First-principles data

Formula; System; Functional; Remark; Result
α-cristobalite SiO2(101) surface with 4.9 single silanol groups/nm²; reaction O-H* + SiMeCl3 → O-SiMeCl2* + HCl (first ligand exchange), 1.63 nm² cell; HSE06-D3(BJ)//r²SCAN+rVV10 with a ωB97M-V cluster correction; r2SCAN+rVV10 missed its lab check on barriers; "activation barrier (from the adsorbed state) 0.84 eV; transition-state energy (relative to the separated reactants) 0.27 eV; reverse barrier (from the adsorbed products) 1.31 eV; overall barrier (largest rise from any state to a later one, desorption included) 0.84 eV"
Si(001)-(2×1) with all other surface sites capped by H; reaction PH2C(CH3)3(g) → PHC(CH3)3* + H* (dissociative adsorption) at neighbouring atoms of two dimers in one row (bare Si and bare Si), 2.36 nm² cell; rev-vdW-DF2//r²SCAN+rVV10; r2SCAN+rVV10 missed its lab check on barriers; "activation barrier (from the adsorbed state) 0.17 eV; transition-state energy (relative to the separated reactants) -1.41 eV; reverse barrier 1.26 eV"